Computed values

formula  space group  functional  remark  net magnetization [μB/atom]
tetragonal intermetallic MoRh8  No. 139  r²SCAN  -  0.00
rhombohedral FrDy2AlO5 (francium dysprosium aluminum oxide)  No. 155  r2SCAN+rVV10  4f moments left out  0.00
Ti3MnN  Pm-3m  r²SCAN  -  0.50
hexagonal intermetallic CaNi5  No. 191  r²SCAN  -  0.43
rhombohedral intermetallic Ti4Nb2Mn6In  No. 166  r²SCAN  -  0.17
trigonal Co3Cu3H2 (cobalt copper hydride)  No. 164  r²SCAN  -  0.00
Ti4Cr2AlC5  P63/mmc  PBEsol  the magnetic order is undecided  0.00
rhombohedral Fe2 Li3 O12 P3  No. 148  r2SCAN+U  -  0.00
orthorhombic Ga2MoO6 (gallium molybdenum oxide)  No. 60  r2SCAN+rVV10  -  0.00
tetragonal intermetallic Co3Be  No. 123  r²SCAN  -  1.23
monoclinic Nb8Si (niobium silicide)  No. 12  r²SCAN  -  0.00
Cr2AlC MAX phase  -  r²SCAN  -  0.00